compound  symmetry  functional  shear modulus [GPa]  Young's modulus [GPa]
LuTa3O9  P21/m  r²SCAN+rVV10  94  235
TiSn(BO3)2  R-3  r2SCAN meta-GGA  54  142